DFT results

* CsRu2S2 [I4/mmm]: GGA-PBE formation energy -0.59 eV per atom
* Mn5Fe13Ga7Ge3 [Pmm2]: r²SCAN formation energy -0.11 eV per atom
* YAl₃C₃ [P6₃/mmc]: r²SCAN formation energy -0.43 eV per atom
* WS₂ with 10^17 niobium dopant atoms per cubic centimetre, synthesized at 900 °C with the anion share set to 0: our DFT code (r2SCAN) log10 of the hole concentration in cm⁻³ 16.80, acceptor level above the valence band maximum 0.110 eV, supersaturation of the dopant -1.17 eV
* Tl7Se2Br3 [P21/m]: r²SCAN calculated lowest direct bandgap 1.40 eV
* La₂Al₂O₅(OH) [Fmm2], spin polarization neglected: r²SCAN calculated VBM–CBM gap 0.00 eV
* TlAlS₂(010) surface [C2/m]: HSE06, with the vacuum from r2SCAN IP (HSE06, most stable facet) 5.31 eV, electron affinity (EA) from the HSE06 hybrid functional 2.37 eV
* Cu₂P₂Cl [P2₁/c]: HSE calculated VBM–CBM gap 1.61 eV
* RbBaScGe₂O₇ [P2₁/m]: r²SCAN crystallographic density D_x 4.81 g/cc, ΔE vs. competing phases -19 meV/atom, cohesion energy 5.45 eV per atom
* InAsO₄(001) surface [I4₁/a]: r2SCAN+rVV10 VBM depth below vacuum 8.28 eV
* LaRh3Al2 [P6/mmm]: r²SCAN crystallographic density D_x 7.97 g/cc, ΔE vs. competing phases 94 meV/atom, cohesion energy 5.53 eV per atom, N(E_F) 0.52 per eV per atom
* Zn2HfS4 [P-3m1]: r2SCAN+rVV10 V/N 21.3 Å³ per atom
* YbPtGe(100) surface [Pnma]: r2SCAN+rVV10 vacuum work function 2.55 eV
* Ca₃Y₂O₆ [C2]: r²SCAN crystallographic density D_x 3.99 g/cc, cohesion energy 6.28 eV per atom
* Ge displaced from its lattice site in SiC at −2% strain: VASP (LDA) TDE 29.8 eV, threshold electron energy for displacement 616 keV, energy barrier for return 0.818 eV, relaxation volume of the pair 12.1 Å3
* threefold vacancy beside Sc in HfO2 at Δμ(O) = −4 eV: VASP (PBEsol, Makov-Payne) first-electron lattice relaxation energy E_rel 1.04 eV, optical trap depth of the first electron 2.15 eV, BE 0.920 eV
* CrB-type ThIr: GGA-PBEsol magnetic moment 0.00 Bohr magnetons per atom
* PdAc₂O₄(101) surface [I4/mmm]: r²SCAN surface energy 0.99 J m-2
* TaSb [P6̄m2]: r2SCAN+rVV10 magnetic moment 0.00 Bohr magnetons per atom
* H/I-terminated Si(111) (H:I = 2:1, ε = +0.7%): GGA-PBEsol energy of grafting -0.267 eV per site
* PbSeO3 [P21/m]: vdW-DF3-opt2 magnetic moment 0.00 Bohr magnetons per atom
* Ru: the Ru(0001) surface with 1 C and 1 O added, structure 8f48d9: r²SCAN E_rel (start = 0) -1.34 eV
* diamond (C), doped with 10^20.03 cm⁻³ B, grown at 1700 °C: HSE (25% exact exchange, 33% in cubic BN) defect energies in mass action (remark: in holes, at the solubility limit) log₁₀(doping limit/cm⁻³) 18.43
* ThRh [Pm-3m]: r2SCAN+rVV10 formation energy -0.70 eV per atom [experiment: ThRh (orthorhombic, Cmcm): formation enthalpy = -232.6 kJ/mol (298 K)]
* RbAcTiO₄ [P2₁/c]: r²SCAN crystallographic density D_x 6.00 g/cc, ΔE vs. competing phases 8 meV/atom, cohesion energy 6.13 eV per atom
* Na₃MoO₄Br [P4/nmm]: r2SCAN+U formation energy -2.06 eV per atom
* Zn₂P₂O₇ [Pmn2₁]: r²SCAN E_ST(h⁺) 1.09 eV, self-trapped hole level depth 2.67 eV
* BaLaAl₄ [P6/mmm]: r²SCAN magnetic moment 0.00 Bohr magnetons per atom
* NaRa3SbO6 [C2/c]: r²SCAN V/N 18.8 Å³ per atom
* LiZr₄Se₅ [R3m]: r²SCAN magnetic moment 0.00 Bohr magnetons per atom
* Pt₂GaPb₂ [P3̄m1], compare: mixture: BEEF-vdW formation energy calculated with the BEEF-vdW functional -0.286 eV per atom, BEEF-vdW ensemble standard deviation of the formation energy 0.066 eV per atom, ensemble error estimate for the energy with respect to the mixture of competing phases 37 meV/atom, fraction of ensemble samples in which its formation from the competing phases is energetically favourable 8 %
* Al-doped 3C-SiC (10^17 cm⁻³) grown at 1600 °C with an anion share of 0: VASP (PBEsol) log10 of the hole concentration in cm⁻³ 16.97, log₁₀ of the concentration of compensating charges in cm⁻³ 15.15, supersaturation of the dopant -0.948 eV